At the r2SCAN+rVV10 level, an inhibitor layer of butylphosphonic acid (bound by BuPO3H2 + OH* → PC4H10O3* + H2O) on model native oxide of W: a-WO3, 4.1 OH nm⁻² (1.46 nm² supercell, coverage of 0.7 molecules/nm²) (remark: one patch of a glass that a learned potential made) shows a mean surface-adsorbate O-W bond length of 1.95 Å, a mean Bader charge summed over the atoms of a molecule's largest adsorbed fragment of -0.55 e and a dipole moment change per cell with respect to the uninhibited surface (positive end outward = positive) of 0.27 e Å.